Li₂CeP₂ (space group P3̄m1)
functional: the free ion's multiplets
theoretical free-ion effective moment per f ion at 300 K: 2.6 Bohr magnetons

PuNiSi₃ (space group I4mm)
functional: the free ion's multiplets
theoretical free-ion effective moment per f ion at 300 K: 1.4 Bohr magnetons

Sm₄N₂Se₃ (space group C2/m)
functional: the free ion's multiplets
theoretical free-ion effective moment per f ion at 300 K: 1.6 Bohr magnetons

Gd₂CBr (space group R3̄m)
functional: the free ion's multiplets
theoretical free-ion effective moment per f ion at 300 K: 7.9 Bohr magnetons